Calculated properties

compound; symmetry; system; functional; remark; γ_surf [J/m^2]; experimental value
(0 1 0) ordered Sc0.75Al0.25N surface; C2/m; 7.8 Å slab; PET-OMAD-S (machine-learned potential); -; 2.83; -
(1 0 0) WGeSi surface; I4mm; 8.1 Å slab; PBE; doubtful: it includes the strain energy of another functional's geometry; 2.23; -
AuSn3; P4/mmm; (110) surface, 8.4 Å film; PBEsol; -; 0.53; -
(1 0 0) ZrTiPt2Si2 surface; Pmn21; 5.8 Å slab; PBE; -; 2.18; -
(10-11) ThCu2 surface; P6/mmm; 10.1 Å slab; r2SCAN; -; 1.27; -
(11-20) ordered In0.5Ga0.5N surface; P3m1; 5.1 Å slab; PET-OMAD-S+D3(BJ) (machine-learned potential); -; 1.83; -
(0 1 0) In2Ga2P3Bi surface; Cm; 6.1 Å slab; LDA; doubtful: it includes the strain energy of another functional's geometry; 0.67; -
rock-salt ScP; Fm-3m; (001) surface, 15.9 Å film; r2SCAN; doubtful: it includes the strain energy of another functional's geometry; 0.83; -
(1 0 0) ThRhSi3 surface; I4mm; 8.5 Å slab; LDA; doubtful: it includes the strain energy of another functional's geometry; 1.54; -
(1 1 0) TiCo surface; Pm-3m; 6.2 Å slab; EAM (force field); -; 1.70; -
geikielite (MgTiO3); R-3; (0001) surface, 18.7 Å film; r2SCAN; -; 2.13; -
(11-20) AuInTe2 surface; R3m; 4.5 Å slab; PBE; doubtful: it includes the strain energy of another functional's geometry; 0.09; -
(1 0 0) LiBGeO4 surface; I-4; 6.8 Å slab; SevenNet-l3i5 (machine-learned potential); -; 1.34; -
(1 1 0) rock-salt ZrN surface; Fm-3m; 9.8 Å slab; PET-OMat-S (machine-learned potential); -; 2.25; -
(11-20) ZnSiN2 surface; P3m1; 4.6 Å slab; PET-MAD-S 1.6+D3(BJ) (machine-learned potential); -; 1.75; -
(0001) hexagonal GeO2 surface; -; 9.5 Å slab; PBEsol; -; 0.67; -
alpha-cristobalite SiO2; P41212; (100) surface, 5.1 Å film; PBE; -; 0.63; SiO2 (amorphous): mean surface energy 0.259 J/m² (296 K, surface enthalpy, dried precipitated silica gel, heat of solution calorimetry)
(0001) Li3Ga2 surface; R-3m; 4.6 Å slab; LDA; doubtful: it includes the strain energy of another functional's geometry; 0.91; -
rhombohedral Sb; R-3m; (10-11) surface, 18.0 Å film; PBE+D3(BJ); -; 0.52; -
(10-10) VMoN2 surface; P63/mmc; 9.7 Å slab; LDA; doubtful: it includes the strain energy of another functional's geometry; 3.12; -
(1 1 0) ordered Sn0.5Si0.5O2 surface; I41/amd; 7.0 Å slab; PBE+D3(BJ); doubtful: it includes the strain energy of another functional's geometry; 1.33; -
Fe2CoNiB2; Fmm2; (110) surface, 3.6 Å film; PET-OMat-S (machine-learned potential); -; 2.41; -
(11-20) InGaNAs surface; P3m1; 3.8 Å slab; PBE; -; 0.37; -
PtS; P42/mmc; (101) surface, 9.0 Å film; WC; doubtful: it includes the strain energy of another functional's geometry; 0.94; -